Simulation summary

rev-vdW-DF2 predicts that B absorbed interstitially just under the (100) surface of Mo (B areal density 1.3 nm⁻², energetically preferred site in the top 2.15 Å of the solid) (remark: a host atom moved far off its site; metastable, as a structure with a displaced host atom lies lower) has a B vib. freq. (fixed host, min. of 3 modes) of 352 1/cm, an intermediate frequency among the three frozen-host vibrational modes of the boron atom of 483 1/cm and a highest of the three vibrational frequencies of B (host atoms fixed) of 605 1/cm.

rev-vdW-DF2 gives the transition state for inward diffusion of B at TiSi(210) with mixed Si/Ti termination (axes b < c < a, 1.0 B atoms/nm², between its most stable site up to 2.15 Å deep and that 2.15 to 4.3 Å deep) a lower frequency of the two B modes orthogonal to the reaction coordinate in a rigid host of 679 1/cm and a frequency ν of the stiffer of the two B vibrations perpendicular to the diffusion path, host held fixed of 838 1/cm.

r2SCAN predicts that an added boron atom in amorphous Al60Ti40 (in one cell, at the highest saddle of the easiest endless path, with nearby atoms Al 2.01, Ti 2.05, Ti 2.17, Al 2.25, Ti 2.31 Å away) (remark: a learned potential made the glass; no mode is imaginary here, as the unstable one also moves the host) has an ω_min of the three B vibrational modes in the frozen-host approximation of 190 1/cm, a partial-Hessian vibrational frequency (only the B atom displaced, middle of three modes) of 492 1/cm and a highest of the three B vibrational frequencies with host atoms fixed of 755 1/cm.